Calculated properties

Crystal; Space group; Method; Result
NiGaP; F-43m; SOGGA11; "density of states within about 0.2 eV of the Fermi level 0.344 states/eV per atom; mean Fermi velocity 5.688 10⁵ m/s; shear modulus (Hill average) 18.09 GPa; Young's modulus (Hill average) 51.43 GPa; elastic constant C11 124.4 GPa; elastic constant C12 101.9 GPa"
IrAl4; R-3m; HSE06 hybrid DFT; density of states within about 0.2 eV of the Fermi level 0.353 states/eV per atom
MgZrAuZn; F-43m; HSE06 hybrid DFT; "density of states within about 0.2 eV of the Fermi level 0.354 states/eV per atom; mean Fermi velocity 6.627 10⁵ m/s"
PtCu3; Pm-3m; r2SCAN meta-GGA; "density of states within about 0.2 eV of the Fermi level 0.452 states/eV per atom; mean Fermi velocity 5.937 10⁵ m/s; Drude plasma energy (mean over directions) 6.809 eV; resistivity times mean free path, ρλ (mean over directions) 8.802 10⁻¹⁶ Ω m²"
Mg3Hf4Zr2; P-1; r2SCAN+SOC; density of states within about 0.2 eV of the Fermi level 0.516 states/eV per atom
NbCu2Ag; P4/mmm; DFT (PBEsol); "density of states within about 0.2 eV of the Fermi level 0.609 states/eV per atom; mean Fermi velocity 4.695 10⁵ m/s; shear modulus (Hill average) 48.35 GPa; Young's modulus (Hill average) 131.4 GPa; elastic constant C11 237.2 GPa; elastic constant C12 105.4 GPa"
Sc2PdAg; P4/mmm; r2SCAN+SOC; "density of states within about 0.2 eV of the Fermi level 0.743 states/eV per atom; mean Fermi velocity 5.027 10⁵ m/s"
Ti4Al3; P6/mmm; DFT (PBEsol); density of states within about 0.2 eV of the Fermi level 0.592 states/eV per atom